First-principles data

Compound, Symmetry, Case, Method, Remark, "Defect–dislocation binding energy, positive for attraction [eV]"
W (tungsten), "Im3̄m, No. 229", "W occupying an interstitial site at a ⟨100⟩ dislocation of edge character, ⟨100⟩(011) slip system, dislocation line along ⟨011⟩, one defect every 8.9 Å along the dislocation", DFT (PBEsol), the same calculation in r2SCAN missed its lab check; may not be converged with the cell's size, 11.15